Relaxed structures from a DFT study of the etch step (*Si)2SiI2 + I2(g) → (*Si)SiI3 + *SiI (I2 breaking the Si-Si back bond; once the site has reacted with 1 HI) on Si(111), with one H on each top Si atom

They can include metastable forms, forms that only their symmetry keeps from distorting, and reference structures, such as a clean host or a free molecule. Many lattices were held, and may come from another functional. Learned potentials proposed many of the starting structures, and made any amorphous part.

A slab (18 H, 4 I and 54 Si atoms), relaxed in r2SCAN+rVV10 with the first 27 atoms held:
76
Lattice="11.531 0 0 -5.7655 9.9861 0 0 0 27.5" pbc="T T F"
H 1.922 1.11 6
H 5.765 1.11 6
H 9.609 1.11 6
H 0 4.438 6
H 3.844 4.438 6
H 7.687 4.438 6
H -1.922 7.767 6
H 1.922 7.767 6
H 5.766 7.767 6
Si 1.922 1.11 7.496
Si 5.765 1.11 7.496
Si 9.609 1.11 7.496
Si 0 4.438 7.496
Si 3.844 4.438 7.496
Si 7.687 4.438 7.496
Si -1.922 7.767 7.496
Si 1.922 7.767 7.496
Si 5.766 7.767 7.496
Si 0 0 8.28
Si 3.844 0 8.28
Si 7.687 0 8.28
Si -1.922 3.329 8.28
Si 1.922 3.329 8.28
Si 5.766 3.329 8.28
Si -3.844 6.657 8.28
Si 0 6.657 8.28
Si 3.844 6.657 8.28
Si 3.865 0.044 10.64
Si 11.512 0.002 10.62
Si 5.76 3.331 10.641
Si 9.6 3.311 10.623
Si 0.041 6.636 10.641
Si 3.839 6.644 10.641
Si -3.813 6.671 10.567
Si 1.917 9.98 10.626
Si 1.917 3.32 10.658
Si -1.919 5.546 11.332
Si 5.812 5.576 11.335
Si -3.831 8.884 11.299
Si -0.012 2.211 11.435
Si 7.674 2.209 11.423
Si -0.001 8.86 11.401
Si 3.832 8.865 11.415
Si 3.838 2.265 11.533
Si 1.952 5.509 11.527
Si -2.012 5.549 13.64
Si -3.846 8.832 13.595
Si 5.846 5.615 13.657
Si -0.021 8.834 13.74
Si -0.047 2.192 13.792
Si 7.643 2.188 13.776
Si 3.809 8.854 13.765
H 4.535 4.918 13.907
Si 1.817 5.504 13.942
Si 3.787 2.158 13.956
Si 1.843 0.967 14.497
Si 9.563 1.08 14.544
Si -0.188 4.434 14.509
Si 7.664 4.419 14.487
Si -1.967 7.74 14.46
Si 5.785 7.807 14.453
Si 5.754 1.035 14.572
Si 1.892 7.759 14.587
Si 3.212 4.082 15.284
H 1.795 0.634 15.942
H 5.936 7.909 15.929
H 9.566 1.072 16.038
H -0.436 4.529 15.97
H 7.763 4.502 15.97
H -2.025 7.735 15.953
H 5.823 0.914 16.052
H 1.872 7.861 16.076
I 4.76 5.292 16.903
I 1.843 3.219 17.235
I 6.257 2.703 18.355
I 7.539 0.403 19.055

A slab (18 H, 4 I and 54 Si atoms), relaxed in r2SCAN+rVV10 with the first 27 atoms held:
76
Lattice="11.531 0 0 -5.7655 9.9861 0 0 0 27.5" pbc="T T F"
H 1.922 1.11 6
H 5.765 1.11 6
H 9.609 1.11 6
H 0 4.438 6
H 3.844 4.438 6
H 7.687 4.438 6
H -1.922 7.767 6
H 1.922 7.767 6
H 5.766 7.767 6
Si 1.922 1.11 7.496
Si 5.765 1.11 7.496
Si 9.609 1.11 7.496
Si 0 4.438 7.496
Si 3.844 4.438 7.496
Si 7.687 4.438 7.496
Si -1.922 7.767 7.496
Si 1.922 7.767 7.496
Si 5.766 7.767 7.496
Si 0 0 8.28
Si 3.844 0 8.28
Si 7.687 0 8.28
Si -1.922 3.329 8.28
Si 1.922 3.329 8.28
Si 5.766 3.329 8.28
Si -3.844 6.657 8.28
Si 0 6.657 8.28
Si 3.844 6.657 8.28
Si 11.511 0.006 10.625
Si 3.847 0.053 10.623
Si 9.606 3.318 10.618
Si 5.779 3.351 10.632
Si 0.044 6.601 10.643
Si -3.823 6.7 10.583
Si 1.927 9.981 10.617
Si 1.932 3.328 10.671
Si 3.832 6.648 10.654
Si -1.938 5.55 11.337
Si 5.805 5.591 11.35
Si -0.015 8.846 11.28
Si -0.005 2.218 11.43
Si 7.686 2.211 11.404
Si -3.837 8.913 11.364
Si 3.835 8.868 11.435
Si 3.87 2.274 11.507
Si 1.972 5.499 11.604
Si -2.089 5.538 13.644
Si -0.062 8.742 13.565
Si 7.643 2.173 13.746
Si 5.764 5.621 13.67
Si -3.867 8.894 13.688
Si -0.038 2.211 13.783
Si 3.804 8.86 13.793
Si 3.873 2.095 13.902
H 4.416 5.043 13.957
Si 1.769 5.533 14.112
Si 5.797 0.879 14.416
Si -1.982 7.732 14.443
Si 1.881 1.076 14.548
Si 9.571 1.096 14.54
Si -0.257 4.433 14.516
Si 7.577 4.402 14.495
Si 1.816 7.825 14.528
Si 5.778 7.8 14.492
H 5.903 0.698 15.897
H -1.909 7.745 15.935
H 1.853 0.961 16.035
H 9.562 1.112 16.035
H -0.561 4.435 15.968
H 7.676 4.483 15.982
H 5.937 7.809 15.97
H 1.57 8.128 15.96
I 4.701 3.27 16.269
Si 2.757 4.911 16.301
I 3.597 6.798 17.614
I 1.325 3.708 17.915
I 6.105 3.94 18.898

A slab (18 H, 4 I and 54 Si atoms), relaxed in r2SCAN+rVV10 with the first 27 atoms held:
76
Lattice="11.531 0 0 -5.7655 9.9861 0 0 0 27.5" pbc="T T F"
H 1.922 1.11 6
H 5.765 1.11 6
H 9.609 1.11 6
H 0 4.438 6
H 3.844 4.438 6
H 7.687 4.438 6
H -1.922 7.767 6
H 1.922 7.767 6
H 5.766 7.767 6
Si 1.922 1.11 7.496
Si 5.765 1.11 7.496
Si 9.609 1.11 7.496
Si 0 4.438 7.496
Si 3.844 4.438 7.496
Si 7.687 4.438 7.496
Si -1.922 7.767 7.496
Si 1.922 7.767 7.496
Si 5.766 7.767 7.496
Si 0 0 8.28
Si 3.844 0 8.28
Si 7.687 0 8.28
Si -1.922 3.329 8.28
Si 1.922 3.329 8.28
Si 5.766 3.329 8.28
Si -3.844 6.657 8.28
Si 0 6.657 8.28
Si 3.844 6.657 8.28
Si 3.849 0.038 10.641
Si 9.606 3.313 10.589
Si 5.772 3.351 10.636
Si 0.045 6.616 10.648
Si -3.828 6.714 10.582
Si 1.918 9.973 10.622
Si 5.756 9.981 10.628
Si 1.938 3.327 10.674
Si 3.831 6.65 10.655
Si -1.941 5.541 11.275
Si -0.009 2.218 11.386
Si 7.689 2.213 11.368
Si 5.807 5.594 11.35
Si -3.83 8.915 11.42
Si -0.017 8.851 11.353
Si 3.835 8.87 11.436
Si 3.869 2.269 11.54
Si 1.969 5.503 11.602
Si -2.106 5.552 13.554
Si -0.043 2.235 13.715
Si 7.655 2.189 13.693
Si 5.758 5.63 13.671
Si -0.08 8.749 13.66
Si -3.839 8.902 13.767
Si 3.807 8.873 13.794
H 4.404 5.053 13.943
Si 3.88 1.896 13.954
Si 1.731 5.556 14.103
Si 7.587 4.409 14.45
Si 5.89 0.89 14.512
Si 9.579 1.123 14.506
Si -0.299 4.444 14.463
Si -1.984 7.677 14.508
Si 5.774 7.813 14.51
Si 1.796 1.102 14.635
Si 1.829 7.837 14.555
H -0.641 4.422 15.905
H 7.723 4.48 15.934
H -1.912 7.34 15.948
H 6.12 0.84 15.979
H 9.577 1.167 16
H 5.915 7.811 15.988
H 1.639 8.088 16.008
H 1.623 1.095 16.107
I 4.551 3.318 16.288
Si 2.691 4.973 16.311
I -1.98 9.778 17.396
I 3.686 6.775 17.67
I 1.188 3.876 17.926

A slab (18 H, 4 I and 54 Si atoms), relaxed in r2SCAN+rVV10 with the first 27 atoms held:
76
Lattice="11.531 0 0 -5.7655 9.9861 0 0 0 27.5" pbc="T T F"
H 1.922 1.11 6
H 5.765 1.11 6
H 9.609 1.11 6
H 0 4.438 6
H 3.844 4.438 6
H 7.687 4.438 6
H -1.922 7.767 6
H 1.922 7.767 6
H 5.766 7.767 6
Si 1.922 1.11 7.496
Si 5.765 1.11 7.496
Si 9.609 1.11 7.496
Si 0 4.438 7.496
Si 3.844 4.438 7.496
Si 7.687 4.438 7.496
Si -1.922 7.767 7.496
Si 1.922 7.767 7.496
Si 5.766 7.767 7.496
Si 0 0 8.28
Si 3.844 0 8.28
Si 7.687 0 8.28
Si -1.922 3.329 8.28
Si 1.922 3.329 8.28
Si 5.766 3.329 8.28
Si -3.844 6.657 8.28
Si 0 6.657 8.28
Si 3.844 6.657 8.28
Si 7.682 0.003 10.624
Si 11.524 0.009 10.63
Si 3.844 0.113 10.618
Si 5.669 3.291 10.638
Si 9.601 3.305 10.613
Si 0.055 6.624 10.649
Si -3.845 6.704 10.591
Si 2.031 3.261 10.668
Si 3.84 6.653 10.653
Si -1.934 5.55 11.27
Si 5.794 5.545 11.335
Si -0.038 8.878 11.304
Si 0.032 2.239 11.383
Si 7.64 2.236 11.371
Si -3.812 8.931 11.374
Si 3.836 8.881 11.422
Si 1.985 5.462 11.541
Si 3.863 2.2 11.75
Si -2.067 5.568 13.559
Si -0.065 8.801 13.611
Si 7.621 2.239 13.713
Si -0.025 2.276 13.725
Si 5.76 5.627 13.657
Si -3.839 8.928 13.72
Si 3.818 8.902 13.779
H 4.458 4.992 14.031
Si 1.78 5.554 14.036
Si -1.967 7.716 14.441
Si 9.571 1.157 14.499
Si -0.253 4.48 14.482
Si 7.615 4.46 14.458
Si 1.839 7.837 14.501
Si 5.777 7.816 14.489
Si 5.992 0.848 14.686
Si 1.669 1.037 14.798
Si 3.891 1.374 15.558
H -0.584 4.492 15.927
H 7.772 4.541 15.942
H -1.903 7.564 15.92
H 6.636 0.514 16.002
H 9.58 1.189 15.994
H 5.889 7.791 15.975
H 1.619 8.059 15.951
H 1.042 0.665 16.104
Si 2.685 4.992 16.311
I 4.815 3.585 16.647
I 3.787 0.069 17.702
I 3.466 6.858 17.755
I 1.259 3.67 17.86

A slab (18 H, 4 I and 54 Si atoms), relaxed in r2SCAN+rVV10 with the first 27 atoms held:
76
Lattice="11.531 0 0 -5.7655 9.9861 0 0 0 27.5" pbc="T T F"
H 1.922 1.11 6
H 5.765 1.11 6
H 9.609 1.11 6
H 0 4.438 6
H 3.844 4.438 6
H 7.687 4.438 6
H -1.922 7.767 6
H 1.922 7.767 6
H 5.766 7.767 6
Si 1.922 1.11 7.496
Si 5.765 1.11 7.496
Si 9.609 1.11 7.496
Si 0 4.438 7.496
Si 3.844 4.438 7.496
Si 7.687 4.438 7.496
Si -1.922 7.767 7.496
Si 1.922 7.767 7.496
Si 5.766 7.767 7.496
Si 0 0 8.28
Si 3.844 0 8.28
Si 7.687 0 8.28
Si -1.922 3.329 8.28
Si 1.922 3.329 8.28
Si 5.766 3.329 8.28
Si -3.844 6.657 8.28
Si 0 6.657 8.28
Si 3.844 6.657 8.28
Si 3.864 0.048 10.642
Si 11.514 0.003 10.62
Si 5.758 3.336 10.642
Si 9.599 3.311 10.624
Si 0.042 6.64 10.642
Si 3.839 6.648 10.641
Si -3.812 6.675 10.567
Si 1.915 9.983 10.626
Si 1.916 3.322 10.658
Si -1.916 5.547 11.328
Si 5.814 5.581 11.338
Si -3.83 8.886 11.306
Si -0.013 2.212 11.439
Si 7.672 2.212 11.425
Si -0.002 8.865 11.405
Si 3.831 8.869 11.416
Si 3.836 2.268 11.534
Si 1.954 5.511 11.528
Si -2.001 5.553 13.634
Si -3.853 8.83 13.603
Si 5.852 5.615 13.661
Si -0.024 8.843 13.747
Si -0.047 2.194 13.798
Si 7.644 2.195 13.779
Si 3.806 8.86 13.766
H 4.553 4.895 13.91
Si 1.822 5.51 13.945
Si 3.783 2.158 13.956
Si 1.84 0.966 14.503
Si -0.181 4.438 14.512
Si 7.678 4.426 14.486
Si -1.968 7.741 14.459
Si 5.776 7.806 14.459
Si 5.753 1.047 14.58
Si 9.561 1.085 14.55
Si 1.891 7.765 14.59
Si 3.213 4.082 15.285
H 5.919 7.913 15.935
H 1.792 0.645 15.951
H 9.56 1.078 16.044
H -0.436 4.536 15.972
H 7.789 4.506 15.967
H -2.028 7.724 15.952
H 5.819 0.942 16.063
H 1.881 7.863 16.08
I 4.794 5.243 16.904
I 1.84 3.228 17.238
I 6.404 2.751 18.396
I 7.868 0.636 19.282

A slab (18 H, 4 I and 54 Si atoms), relaxed in r2SCAN+rVV10 with the first 27 atoms held:
76
Lattice="11.531 0 0 -5.7655 9.9861 0 0 0 27.5" pbc="T T F"
H 1.922 1.11 6
H 5.765 1.11 6
H 9.609 1.11 6
H 0 4.438 6
H 3.844 4.438 6
H 7.687 4.438 6
H -1.922 7.767 6
H 1.922 7.767 6
H 5.766 7.767 6
Si 1.922 1.11 7.496
Si 5.765 1.11 7.496
Si 9.609 1.11 7.496
Si 0 4.438 7.496
Si 3.844 4.438 7.496
Si 7.687 4.438 7.496
Si -1.922 7.767 7.496
Si 1.922 7.767 7.496
Si 5.766 7.767 7.496
Si 0 0 8.28
Si 3.844 0 8.28
Si 7.687 0 8.28
Si -1.922 3.329 8.28
Si 1.922 3.329 8.28
Si 5.766 3.329 8.28
Si -3.844 6.657 8.28
Si 0 6.657 8.28
Si 3.844 6.657 8.28
Si 3.862 0.042 10.648
Si 11.515 0.002 10.62
Si 5.752 3.333 10.641
Si 9.603 3.321 10.615
Si 3.843 6.646 10.641
Si -3.816 6.676 10.569
Si 0.045 6.651 10.646
Si 1.915 9.981 10.626
Si 1.92 3.322 10.657
Si -1.914 5.556 11.321
Si 5.813 5.575 11.344
Si -3.834 8.883 11.323
Si -0.015 2.215 11.423
Si 7.679 2.216 11.397
Si -0.001 8.874 11.43
Si 3.833 8.868 11.414
Si 3.833 2.259 11.542
Si 1.956 5.513 11.525
Si -1.99 5.572 13.625
Si -3.87 8.812 13.626
Si 7.66 2.201 13.736
Si 5.857 5.593 13.672
Si -0.048 2.2 13.775
Si -0.019 8.86 13.784
Si 3.809 8.853 13.764
H 4.567 4.836 13.907
Si 1.834 5.516 13.942
Si 3.775 2.134 13.968
Si 1.816 0.959 14.497
Si 9.564 1.085 14.526
Si -0.173 4.444 14.49
Si 7.705 4.419 14.473
Si -1.967 7.75 14.481
Si 5.758 7.777 14.481
Si 5.785 1.081 14.588
Si 1.897 7.767 14.601
Si 3.262 4.095 15.251
H 1.712 0.675 15.948
H 9.554 1.093 16.02
H -0.434 4.547 15.951
H 7.836 4.469 15.954
H -2.036 7.703 15.971
H 5.878 7.861 15.961
H 5.947 1.054 16.065
H 1.909 7.849 16.091
I 4.873 5.013 16.917
I 1.739 3.275 17.24
I 3.755 0.938 18.191
I -0.231 8.885 18.691

A slab (18 H, 4 I and 54 Si atoms), relaxed in r2SCAN+rVV10 with the first 27 atoms held:
76
Lattice="11.531 0 0 -5.7655 9.9861 0 0 0 27.5" pbc="T T F"
H 1.922 1.11 6
H 5.765 1.11 6
H 9.609 1.11 6
H 0 4.438 6
H 3.844 4.438 6
H 7.687 4.438 6
H -1.922 7.767 6
H 1.922 7.767 6
H 5.766 7.767 6
Si 1.922 1.11 7.496
Si 5.765 1.11 7.496
Si 9.609 1.11 7.496
Si 0 4.438 7.496
Si 3.844 4.438 7.496
Si 7.687 4.438 7.496
Si -1.922 7.767 7.496
Si 1.922 7.767 7.496
Si 5.766 7.767 7.496
Si 0 0 8.28
Si 3.844 0 8.28
Si 7.687 0 8.28
Si -1.922 3.329 8.28
Si 1.922 3.329 8.28
Si 5.766 3.329 8.28
Si -3.844 6.657 8.28
Si 0 6.657 8.28
Si 3.844 6.657 8.28
Si 11.507 0.006 10.61
Si 3.841 0.063 10.646
Si -1.917 3.32 10.631
Si -3.804 6.632 10.59
Si 0.102 6.601 10.616
Si 3.76 6.594 10.636
Si 1.922 9.985 10.622
Si 5.761 3.329 10.652
Si 1.918 3.459 10.667
Si 5.775 5.574 11.332
Si -0.018 8.844 11.295
Si -3.849 8.863 11.266
Si 0.035 2.236 11.381
Si 7.688 2.212 11.424
Si -1.857 5.55 11.372
Si 3.836 8.829 11.365
Si 3.8 2.314 11.537
Si 1.916 5.574 11.754
Si -3.904 8.737 13.553
Si -0.101 8.862 13.599
Si 0.035 2.167 13.723
Si -1.873 5.526 13.718
Si 5.836 5.497 13.654
Si 3.827 8.807 13.706
Si 7.699 2.184 13.781
Si 3.775 2.081 14.025
H 4.641 4.679 14.03
Si -1.989 7.756 14.433
Si 1.827 0.864 14.481
Si 5.786 1.002 14.501
Si 9.631 1.048 14.498
Si 7.741 4.425 14.49
Si 5.746 7.687 14.455
Si 1.804 8.087 14.668
Si -0.188 4.255 14.793
Si 1.204 6.015 15.552
H 1.684 0.566 15.926
H 5.86 0.69 15.95
H 5.894 7.787 15.938
H -2.087 7.894 15.912
H 9.668 1.034 15.993
H 7.777 4.534 15.976
H 1.842 8.799 15.991
H -0.811 3.9 16.105
Si 3.735 3.156 16.296
I 3.577 5.707 16.633
I 5.747 2.915 17.74
I 0.027 6.59 17.696
I 1.883 2.583 17.856
